Calculations on gaseous SnMe3(CH2Ph)⁻ (doublet, anion of: (benzyl)trimethyltin) with ωB97X-D3(BJ) (remark: the ion is at best metastable) yield a shortest center-to-ligand Sn-C distance of 2.190 Å, a max. central atom-ligand distance d(Sn-C) of 2.427 Å, a smallest ∠(C–Sn–C) of 93 degrees and a maximum C–Sn–C valence angle of 161 degrees.
Calculations on gaseous Sn(allyl)⁺ (singlet, cation of: (allyl)tin) with ωB97X-D3(BJ) yield a shortest center-to-ligand Sn-C distance of 2.332 Å and a max. central atom-ligand distance d(Sn-C) of 2.399 Å.
Calculations on gaseous SnMe3Br⁺ (doublet, cation of: bromotrimethyltin) with ωB97X-D3(BJ) yield a shortest center-to-ligand Sn-C distance of 2.098 Å, a max. central atom-ligand distance d(Sn-C) of 2.487 Å, a d(Sn–Br) of 2.408 Å, a smallest ∠(Br–Sn–C) of 94 degrees, a θ_max(Br–Sn–C) of 113 degrees and a smallest ∠(C–Sn–C) of 98 degrees.
Calculations on gaseous [SnMe2]2 with PBE0-D3(BJ) yield a minimum Sn-C distance from the central atom to a ligand of 2.160 Å, a r_max(Sn–C), central atom to ligand of 2.198 Å, a partial charge on the central Sn from IAO population analysis of 0.82 e, an atoms-in-molecules (AIM) charge of the central Sn atom of 1.07 e and a distance between the two central atoms of 2.877 Å.
With PBE0-D3(BJ), we obtain for gaseous SnMe3(Me-amd) (Me-amd: N,N'-dimethylacetamidinato) a minimum Sn-C distance from the central atom to a ligand of 2.138 Å, a r_max(Sn–C), central atom to ligand of 2.166 Å, a minimum Sn-N distance from the central atom to a ligand of 2.102 Å, a r_max(Sn–N), central atom to ligand of 2.619 Å, a partial charge on the central Sn from IAO population analysis of 1.29 e and an atoms-in-molecules (AIM) charge of the central Sn atom of 1.80 e.
Calculations on gaseous SnMe3(NH2) with PBE0-D3(BJ) yield a minimum Sn-C distance from the central atom to a ligand of 2.141 Å, a r_max(Sn–C), central atom to ligand of 2.152 Å, a Sn-N bond length (central atom to ligand) of 2.046 Å, a partial charge on the central Sn from IAO population analysis of 1.30 e and an atoms-in-molecules (AIM) charge of the central Sn atom of 1.75 e.
With ωB97X-D3(BJ), we obtain for gaseous SnMe3F⁻ (doublet, anion of: fluorotrimethyltin) (remark: the ion is at best metastable) a shortest center-to-ligand Sn-C distance of 2.177 Å, a max. central atom-ligand distance d(Sn-C) of 2.280 Å, a d(Sn–F) of 2.114 Å, a smallest ∠(C–Sn–C) of 96 degrees, a maximum C–Sn–C valence angle of 103 degrees and a smallest ∠(C–Sn–F) of 92 degrees.